Calculated properties

| Crystal | Case | Method | Remark | Result |
|---|---|---|---|---|
| Ru(0001)-p(2×2)-O (θ = 1/4, hcp sites) | C atom (in CH3; bonded to 3 H, and to Ru of the surface) of the adsorbed product of the step Pt(MeCp)Me3 → Pt(MeCp)Me2* + Me*, coverage 0.99 per nm² | r2SCAN ΔSCF on r2SCAN+rVV10 geometries | its lab check passed, but had no case like this; the product may have lower forms | C 1s binding energy (referenced to the Fermi level, calibrated to one measured line) 282.54 eV |
| bare amorphous InGaZnO4 substrate | C atom (in C4H10Al; bonded to 2 H, C and Al; C-C 1.54 Å, C-Al 1.99 Å) of reacted AlEt3 (split into C4H10Al (on O) and C2H5 (on Ga)), coverage 0.86 per nm² | PBEsol ΔSCF on r2SCAN+rVV10 geometries | its lab check passed, but had no case like this; one small patch, and a learned potential made the glass; other products may be lower | carbon 1s ionisation energy referred to the adsorbate-free surface's vacuum level after calibration against a single measured line 288.96 eV |
| dried a-SiO2 with strained, exposed Si atoms and 1.4 free OH groups per nm² | C atom (bonded to 2 H, C and P) of intact adsorbed BuPO3H2, coverage 0.69 per nm² | PBEsol ΔSCF on r2SCAN+rVV10 geometries | its lab check passed, but had no case like this; one small patch, and a learned potential made the glass; the surface is metastable, as it has a lower form; at best metastable, as a reacted form is lower | carbon 1s ionisation energy referred to the adsorbate-free surface's vacuum level after calibration against a single measured line 291.89 eV |
| a-Si3N4 with 4.3 NH2 sites and 4.3 NH sites per nm² of surface | C atom (in C6MoO6; bonded to O and Mo; 2.2 Å above the adsorbate-free surface's top heavy atom; one of 4 alike) of reacted Mo(CO)6 (turned into C6H2MoNO6 (with NH2 from the slab, on Si)), coverage 0.86 per nm² | r2SCAN ΔSCF on r2SCAN+rVV10 geometries | its lab check passed, but had no case like this; one small patch, and a learned potential made the glass; the surface is metastable, as it has a lower form; other products may be lower | carbon 1s ionisation energy referred to the adsorbate-free surface's vacuum level after calibration against a single measured line 290.75 eV |
| Ir(111) slab with a p(2×2) array of O adatoms in threefold fcc positions (¼ monolayer) | C atom (bonded to 3 H and N; C-N 1.40 Å; one of 2 alike) of intact adsorbed SiMe2(NMe2)2, coverage 0.98 per nm² | RPBE ΔSCF on r2SCAN+rVV10 geometries | its lab check passed, but had no case like this | C 1s binding energy (referenced to the Fermi level, calibrated to one measured line) 284.75 eV |
| hydroxylated monoclinic HfO2(-111), with 2.3 terminal OH and 2.3 bridging OH per nm² | C atom (in C3H7Cl2Si; bonded to 3 H and C) of reacted Si(nPr)Cl3 (split into C3H7Cl2Si (on Hf and O) and Cl (on Hf)), coverage 0.76 per nm² | HSE06 ΔSCF on r2SCAN+rVV10 geometries | its lab check passed, but had no case like this; other products may be lower | carbon 1s ionisation energy referred to the adsorbate-free surface's vacuum level after calibration against a single measured line 289.50 eV |
| orthorhombic Hf0.5Zr0.5O2 between TiN(111) electrodes with 5.6 more O per nm² | added C atom (bonded to 3 Ti at 2.08 to 2.21 Å and 2 Hf at 2.12 to 2.24 Å; 1.4 Å outside the electrode's outer plane that the polarization points towards) at C on O's site (1.4 Å outside the electrode's outer plane that the polarization points towards) in a stack | LAK ΔSCF on r2SCAN geometries | atoms' shifts narrowly missed their lab check; one small model of the interface; the oxide has a head-to-head domain wall; the oxide's binding energies are probably too high | C 1s binding energy relative to the Fermi level, calibrated to one measured line 282.10 eV |
| bare diamond(100), with symmetric dimers (2×1) | - | PBEsol ΔSCF on r2SCAN+rVV10 geometries | - | binding energy Eb of the 1s level of interior carbon approximately 3 Å deep (with respect to the vacuum level, aligned to one measured peak) 291.06 eV |